DFT results

Sr5In2Sn (I4/mcm)
functional: DFT (r2SCAN)
density of states at the Fermi level: 0.65 per eV per atom

Ta2CoIrSn2 (Pm)
functional: r²SCAN shifted to the HSE06 gap
index of refraction along b at a wavelength of 589 nm: 5.52
refractive index at 589 nm for light polarized at 16° to a: 5.59
n(589 nm) at 26° from c: 5.66